DFT results

Within DFT-PBEsol, In5Sb4As (R3m) is found to have a volume of 33 A^3/atom.